KAgBr4 [I4/mcm]; r²SCAN+rVV10; density: 4.02 g/cm³; E_hull (compound itself excluded from the hull): 91 meV per atom; atomisation energy per atom: 2.42 eV/atom
HgMg2Te3 [Imm2]; r²SCAN+rVV10; density: 5.17 g/cm³; E_hull (compound itself excluded from the hull): 12 meV per atom; atomisation energy per atom: 2.71 eV/atom
MgTeO4 [P2/c]; r²SCAN+rVV10; density: 5.48 g/cm³; E_hull (compound itself excluded from the hull): -56 meV per atom; atomisation energy per atom: 4.46 eV/atom
AgLiI2 [Pna21]; r²SCAN+rVV10; density: 4.61 g/cm³; atomisation energy per atom: 2.73 eV/atom
LuGeF7 [P212121]; r²SCAN; density: 5.52 g/cm³; E_hull (compound itself excluded from the hull): 7 meV per atom; atomisation energy per atom: 4.99 eV/atom
Os7Mo2C [P-6m2]; r²SCAN; density: 18.95 g/cm³; E_hull (compound itself excluded from the hull): 82 meV per atom; atomisation energy per atom: 7.55 eV/atom; electronic density of states at the Fermi level N(EF): 0.56 per eV per atom
Ta2SiCS4 [P-3m1]; r²SCAN+rVV10; density: 6.62 g/cm³; E_hull (compound itself excluded from the hull): 101 meV per atom; atomisation energy per atom: 6.08 eV/atom; electronic density of states at the Fermi level N(EF): 0.10 per eV per atom
TaTl2KS4 [I-42m]; r²SCAN+rVV10; density: 5.61 g/cm³; E_hull (compound itself excluded from the hull): 7 meV per atom; atomisation energy per atom: 4.30 eV/atom